Ba24Sr5 in Cm, #8
functional: DFT (r2SCAN)
Ba 5d partial density of states at the Fermi level per eV per Ba atom: 0.75
Sr 4d partial density of states at the Fermi level per eV per Sr atom: 0.36

Ag9Au2Sn in P4/mmm, #123
functional: DFT (r2SCAN)
density of states at the Fermi energy: 0.28 per eV per atom